First-principles data

Crystal  Space group  Case  Theory  Result
MoSi₅C₆  P3m1  neutral Si monovacancy (site 1 of 5), 48-atom cell  GFN1-xTB (tight binding)  N(E) within ~0.4 eV of EF 0.278 states/eV per atom
Pd₅Ni  R32  -  r2SCAN+rVV10  N(E) within ~0.4 eV of EF 1.249 states/eV per atom; spin polarisation near the Fermi level -47.05 %; largest on-site spin moment 1.196 μB